In experiments on SnAg2BaS4 (orthorhombic, I222), the density is 4.99 g/cm³ (single crystal, X-ray density). Calculations on SnAg2BaS4 (space group #121) with r2SCAN meta-GGA yield a density ρ of 4.95 g cm⁻³ and a cohesion energy of 3.76 eV atom⁻¹.